Simulation summary

KIrS2 in P-3m1 / DFT (r2SCAN) / effective mass of electrons: 0.45 m_0
Cs₃RhCl₆ in R3̄ / evGW@r2SCAN / theoretical band gap: 5.39 eV